Computed values

Within r²SCAN, CsGdCdS₃ in #63 is found to have a bulk modulus of 27 GPa.
Within r²SCAN, Sillén X1 phase BaBiO₂Br is found to have a bulk modulus of 39 GPa.
WGe in #198 was studied in r²SCAN, where its bulk modulus equals 224 GPa.
Sr4Bi6O19 in I23 was studied in r²SCAN, where its bulk modulus equals 54 GPa.
CaIn2S4 in Imma was studied in r²SCAN, where its bulk modulus equals 68 GPa.
Rh₃AuZn₄ in #47 was studied in r²SCAN, where its bulk modulus equals 181 GPa.
Within r²SCAN, CuRuO₄ in #14 is found to have a bulk modulus of 194 GPa.
Within r2SCAN+rVV10, Fe₆ZnInN₂ in #225 is found to have a bulk modulus of 185 GPa.
AgCd₂GaTe₂S₂ in #42 was studied in r2SCAN+rVV10, where its bulk modulus equals 52 GPa.
Within r2SCAN+U, Ac₃CoO₆ in #36 is found to have a bulk modulus of 104 GPa.
Within r²SCAN, In2SeS2 in I41md is found to have a bulk modulus of 20 GPa.
ruthenium ditelluride in #205 was studied in r2SCAN+rVV10, where its bulk modulus equals 126 GPa.
Within r²SCAN, TlNd₃Te₂ in #62 is found to have a bulk modulus of 57 GPa.
Sr₈Ca₁₈MgO₂₇ in #166 was studied in r²SCAN, where its bulk modulus equals 109 GPa.
Within r²SCAN, Ba2CeO4 in Pbam is found to have a bulk modulus of 94 GPa.
Within r2SCAN+rVV10, Ca₂ZrN₂ in #164 is found to have a bulk modulus of 89 GPa.
Within r2SCAN+rVV10, Cu₂ZrTe₃ in #12 is found to have a bulk modulus of 49 GPa.
Within r2SCAN+U, Ca15Cu16MnO32 in I4/mmm is found to have a bulk modulus of 136 GPa.
LiZrGe in #129 was studied in r²SCAN, where its bulk modulus equals 81 GPa.
BaBrCl in P4/nmm was studied in r2SCAN+rVV10, where its bulk modulus equals 33 GPa.
Ca₂CdS₃ in #43 was studied in r²SCAN, where its bulk modulus equals 47 GPa.
La₄Mg₃Ag₁₀ in #64 was studied in r²SCAN, where its bulk modulus equals 65 GPa.
Within r²SCAN, ZrCoCu in Imma is found to have a bulk modulus of 147 GPa.
Within r²SCAN, HfWTc₂ in #225 is found to have a bulk modulus of 261 GPa.
Within r²SCAN, BaLa₂Te₄ in #62 is found to have a bulk modulus of 34 GPa.
Rb₂Ir₃O₈ in #166 was studied in r²SCAN, where its bulk modulus equals 74 GPa.
Gd2O2(CN2) in P-3m1 was studied in r²SCAN, where its bulk modulus equals 124 GPa.
HfTi3N in C2/m was studied in r²SCAN, where its bulk modulus equals 150 GPa.
Within r2SCAN+rVV10, SrZnB₂O₅ in #5 is found to have a bulk modulus of 73 GPa.
CoNiSi₂ in #11 was studied in r²SCAN, where its bulk modulus equals 191 GPa.
Within r²SCAN, Cu2BeGeS4 in I-4 is found to have a bulk modulus of 89 GPa.
α-vanadium pentoxide was studied in r2SCAN+rVV10, where its bulk modulus equals 79 GPa. In experiments on V2O5 (Pmmn), the bulk modulus is 50 GPa.